Formula	System	Theory	Remark	Displacement of Si from the lattice site in charge state +2 [angstrom]
trigonal yttrium oxyfluoride	Si at the O position (Si_O)	DD-RSH-CAM	this charge state isn't settled	1.99